{"compound": "BaSiP2O8", "space_group": "C2/m", "method": "r²SCAN", "a-axis lattice constant [Å]": 7.903, "unit cell dimension b [Å]": 4.974, "unit cell dimension c [Å]": 7.658}
{"compound": "Ag2HgSiS4", "space_group": "I-42m, no. 121", "system": "substitutional In on the Hg site (In(Hg)), 1 in 4", "method": "HSE", "calculated energy of the lowest unoccupied state relative to the highest occupied state [eV]": 0.000}
{"compound": "TiIrSi", "space_group": "P31m, no. 157", "system": "neutral Ti-on-Ir antisite (Ti(Ir)), 27-atom cell", "method": "r2SCAN+SOC", "remark": "doubtful: the average over energy may be far from the value at the Fermi level itself, and can even change the other way", "density of states N(E) averaged over approximately E_F ± 0.4 eV [states/eV per atom]": 0.551}
{"compound": "Zr2Pt2Ga(100) surface", "space_group": "C2/c, no. 15", "system": "8.8 Å film", "method": "PET-MAD-S 1.6 (machine-learned potential)", "E_surf [J m-2]": 1.96}
{"compound": "Cd4S3Se", "space_group": "P-4m2, no. 115", "system": "neutral Cd vacancy (V(Cd)) (next to 2 S and 2 Se), 32-atom cell", "method": "GGA-PBEsol", "remark": "doubtful: the moment doesn't fit the electron count, so bands are partly filled on this k-mesh", "total spin magnetic moment of the cell [μ_B]": 0.579, "largest atomic spin magnetic moment [μ_B]": 0.060}
{"compound": "Fe2Pt2Ni5(100) surface", "space_group": "C2/m, no. 12", "system": "12.0 Å film", "method": "GGA-PBEsol", "density of states N(E) averaged over approximately E_F ± 0.2 eV [states/eV per atom]": 1.141, "degree of spin polarisation around E_F [%]": -68.77, "largest atomic spin magnetic moment [μ_B]": 2.801}
{"compound": "CaNiGa2(001) surface", "space_group": "Cmcm, no. 63", "system": "13.8 Å film", "method": "optPBE-vdW", "calculated band-gap energy [eV]": 0.00}
{"compound": "In2Al4P5As", "space_group": "P3m1, no. 156", "method": "BEEF-vdW", "isotropic shear modulus μ (Hill approximation) [GPa]": 39.34, "E_VRH [GPa]": 99.63, "C11 [GPa]": 127.6, "C12 [GPa]": 48.07}
{"compound": "SrH2S2", "space_group": "P-3m1, no. 164", "method": "r2SCAN+D3(BJ)", "electron effective mass m* [m_0]": 0.62}
{"compound": "MgCd3Zn2Se6", "space_group": "Cm, no. 8", "method": "HSE", "atomic volume [Å³/atom]": 26.5}
{"compound": "barium metavanadate", "space_group": "C222, no. 21", "system": "substitutional S on the O site (S(O)) (site 1 of 5), 1 in 18", "method": "HSE", "calculated widest band gap in the vicinity of the Fermi level [eV]": 3.026, "calculated energy of the lowest unoccupied state relative to the highest occupied state [eV]": 3.026}
{"compound": "ZrPtS3Se", "space_group": "P3m1, no. 156", "system": "neutral Pt vacancy (V(Pt)), 24-atom cell", "method": "HSE12s", "calculated widest band gap in the vicinity of the Fermi level [eV]": 0.755, "calculated energy of the lowest unoccupied state relative to the highest occupied state [eV]": 0.755}